At the PBEsol level, ZrTiSi (zirconium titanium silicide) (I4/mmm, No. 139) shows a resistivity at 300 K of 31 μΩ cm.
According to r2SCAN+SOC, TaGe (Fdd2) has a volume of 18 Å³ per atom.